Simulation summary

Crystal; Space group; Case; Theory; Remark; Result
ZrW2MoN4; P3m1; -; PET-OMAD-S (machine-learned potential); -; volume per atom 10.4 Å^3/atom
Al2B3N4P; Imm2; +3.38% shear strain between [001] and [100]; PBE+D3; -; conduction-band effective mass 0.52 m_e
Cu2WS2Se2; -; 2D form, +0.8% biaxial strain in its plane; DFT-LDA; doubtful; CBM depth below vacuum 4.45 eV
MoReS3Se; -; 2D form, -0.75% uniaxial strain along a shortest lattice vector; DFT-LDA; doubtful; work function 4.59 eV
HfPtS2Se2; Pm; -; PET-OMAD-S+D3(BJ) (machine-learned potential); -; bulk modulus 55 GPa
ScAlIn2O6; R3; -1.2% biaxial strain in the (10-10) plane; r2SCAN meta-GGA; -; "lattice parameter c 13.85 Å; density ρ 5.939 g/cm³; ⟨dNN⟩ 1.972 Å; distance from scandium to the closest atom in its first coordination shell 2.033 Å; longest Sc bond length in the first coordination shell 2.210 Å; strain perpendicular to the (10-10) plane 0.967 %"
Sc2Ge2O7; C2/c; on the lattice of Ga2Ge2O7; DFT (PBE); -; conduction-band effective mass 0.61 m_e
ordered PbZr0.5Hf0.5O3; P4/mmm; -; SevenNet-0 (machine-learned potential); -; formation energy -2.49 eV per atom
In2AlP2As; P3m1; at 1 GPa; WC; -; calculated smallest valence-to-conduction band gap at the same k-point 0.783 eV
NaCrNbO5; C2/c; -; r2SCAN meta-GGA; -; maximum local spin moment 1.820 Bohr magnetons
BeCd3Se2Te2; P3m1; -; AM05; -; conduction-band effective mass 0.09 m_e
GeSi2; Imm2; at 0.5 GPa; Tersoff (force field); without LO-TO splitting; highest Γ-point phonon frequency 518 1/cm